DFT results

With DFT-HSE06, we obtain for BaSrSb2O4Cl2 (Amm2) (remark: doubtful: it includes the strain energy of another functional's geometry) an E_mix (ref. SrSbO2Cl and BaSbO2Cl, both Cmcm) of 4.033 meV/atom.